Computed values

Within DFT (r2SCAN), SrMgIr (Pnma, #62) is found to have an EFG V$_{zz}$ (Ir) of -11.4 ×10²¹ V/m², an iridium electric field gradient (EFG) asymmetry parameter of 0.12, a magnitude of the Ir quadrupole coupling constant of 225 MHz and a highest pure quadrupole resonance frequency of iridium of 113 MHz.

Within DFT (r2SCAN), Rb$_{3}$MgHg$_{2}$F$_{9}$ (P$\bar{3}$m1, #164) is found to have an EFG V$_{zz}$ (Hg) of -0.69 ×10²¹ V/m² and a mercury electric field gradient (EFG) asymmetry parameter of 0.00.

Within DFT (r2SCAN), Co3PtAl4 (P4/mmm) is found to have an EFG V$_{zz}$ (Pt) of 2.57 ×10²¹ V/m² and a platinum electric field gradient (EFG) asymmetry parameter of 0.59.

Within DFT (r2SCAN), Sr$_{2}$Au (Pnnm, #58) is found to have an EFG V$_{zz}$ (Au) of -3.58 ×10²¹ V/m² and a gold electric field gradient (EFG) asymmetry parameter of 0.06.

Ag$_{2}$Au (I4/mmm, #139) was studied in DFT (r2SCAN), where its EFG V$_{zz}$ (Au) equals 5.06 ×10²¹ V/m², its gold electric field gradient (EFG) asymmetry parameter equals 0.00, its magnitude of the Au quadrupole coupling constant equals 66.9 MHz and its highest pure quadrupole resonance frequency of gold equals 33.4 MHz.

NbRhPt$_{2}$ (P4/mmm, #123) was studied in DFT (r2SCAN), where its EFG V$_{zz}$ (Pt) equals -6.68 ×10²¹ V/m² and its platinum electric field gradient (EFG) asymmetry parameter equals 0.38.

CaOs$_{2}$O$_{6}$ (P$\bar{3}$1m, #162) was studied in DFT (r2SCAN), where its EFG V$_{zz}$ (Os) equals 12.3 ×10²¹ V/m² and its osmium electric field gradient (EFG) asymmetry parameter equals 0.00.

Within DFT (r2SCAN), Co$_{2}$Pd$_{2}$Pt (Immm, #71) is found to have an EFG V$_{zz}$ (Pt) of -6.55 ×10²¹ V/m² and a platinum electric field gradient (EFG) asymmetry parameter of 0.76.

Ni$_{2}$Cu$_{3}$Au$_{2}$ (C2/m, #12) was studied in DFT (r2SCAN), where its EFG V$_{zz}$ (Au) equals -2.97 ×10²¹ V/m² and its gold electric field gradient (EFG) asymmetry parameter equals 0.98.

Within DFT (r2SCAN), BaLaPt8B2 (P6/mmm) is found to have an EFG V$_{zz}$ (B) of -0.27 ×10²¹ V/m², a magnitude of the B quadrupole coupling constant of 0.263 MHz and a highest pure quadrupole resonance frequency of boron of 0.132 MHz.

Ni3Ir2 (R-3m) was studied in DFT (r2SCAN), where its EFG V$_{zz}$ (Ir) equals 6.24 ×10²¹ V/m², its iridium electric field gradient (EFG) asymmetry parameter equals 0.00, its magnitude of the Ir quadrupole coupling constant equals 123 MHz and its highest pure quadrupole resonance frequency of iridium equals 61.6 MHz.

Within DFT (r2SCAN), Hg$_{3}$ZrSe$_{2}$F$_{6}$ (P$\bar{3}$m1, #164) is found to have an EFG V$_{zz}$ (Hg) of -57.4 ×10²¹ V/m², a mercury electric field gradient (EFG) asymmetry parameter of 0.20, a magnitude of the Hg quadrupole coupling constant of 537 MHz and a highest pure quadrupole resonance frequency of mercury of 270 MHz.

Within DFT (r2SCAN), AuBe12 (I4/mmm) is found to have an EFG V$_{zz}$ (Au) of 6.84 ×10²¹ V/m², a gold electric field gradient (EFG) asymmetry parameter of 0.00, a magnitude of the Au quadrupole coupling constant of 90.5 MHz and a highest pure quadrupole resonance frequency of gold of 45.2 MHz.

IrF4 (Fdd2) was studied in DFT (r2SCAN), where its EFG V$_{zz}$ (Ir) equals -29.1 ×10²¹ V/m², its iridium electric field gradient (EFG) asymmetry parameter equals 0.34, its magnitude of the Ir quadrupole coupling constant equals 574 MHz and its highest pure quadrupole resonance frequency of iridium equals 293 MHz.

Nb$_{2}$RhAu (P4/mmm, #123) was studied in DFT (r2SCAN), where its EFG V$_{zz}$ (Au) equals -8.17 ×10²¹ V/m², its gold electric field gradient (EFG) asymmetry parameter equals 0.00, its magnitude of the Au quadrupole coupling constant equals 108 MHz and its highest pure quadrupole resonance frequency of gold equals 54.0 MHz.

Within r²SCAN+rVV10, CsAuS3 (C2/c) is found to have an EFG V$_{zz}$ (Au) of -56.0 ×10²¹ V/m² and a gold electric field gradient (EFG) asymmetry parameter of 0.15.